Task: estimate the PBE result for Ta2Hf3Fe2O13 (space group Cm).
Answer: largest atomic moment 3.35 μB

Q: What does r2SCAN give for Gd2Cl3 (space group C2/m)?
A: The largest atomic moment is 7.19 μB, the magnetisation is 0.00 T and the lead of parallel spins over the best other order is -65 meV per magnetic atom.
When Gd2Cl3 (phase not stated) is measured, the ordered moment is 5.5 μB (single crystal, for Gd, Gd1 site (octahedra bases), not saturated at 14.5 K, neutron diffraction).

Q: What does r2SCAN give for NiCo2Si (space group F-43m)?
A: The largest atomic moment is 1.66 μB, the magnetisation is 0.96 T and the size of the spin polarisation at Fermi level is 25 %.

Q: What does r2SCAN give for U4K3O12 (space group P4mm)?
A: The largest atomic moment is 0.91 μB, the magnetisation is 0.00 T and the lead of parallel spins over the best other order is -14 meV per magnetic atom.